Computed values

monoclinic HfO2 (space group P21/c), Zr on Hf's site next to a vacancy of O, charge +1, spin 1/2, on the O site with 3 Hf at a mean 2.08 Å, about C1 symmetry, nucleus: Hf with 6 O at 2.03 to 2.22 Å, 3.43 Å from the atom with the most spin by DD-PBE0 on HSE06 geometries → site spin magnetisation (Voronoi-cell integration) 0.182 electrons